Calculated properties

* V_O near the a-ZrO2/a-Al2O3 interface, a-ZrO2 side, 3.2 Å from interface 1, site with 3 Zr nearest neighbors: HISS (remark: one site in one model; shallow levels aren't counted; a lower structure may be missing) stable charge state at the a-ZrO2 VBM 2 e, stable charge state at the CBM of amorphous ZrO2 0.00 e